{"compound": "CaLuSeS", "space_group": "#99", "method": "SevenNet-0 (machine-learned potential)", "Voigt–Reuss–Hill shear modulus [GPa]": 32.75, "Hill Young's modulus E_H [GPa]": 84.82, "stiffness matrix element C11 [GPa]": 105.6, "stiffness matrix element C12 [GPa]": 65.07, "stiffness matrix element C13 [GPa]": 33.92, "stiffness matrix element C33 [GPa]": 144.0}
{"compound": "KInI₃", "space_group": "#148", "method": "SevenNet-l3i5 (machine-learned potential)", "remark": "without LO-TO splitting", "highest Γ-point phonon frequency [cm⁻¹]": 107}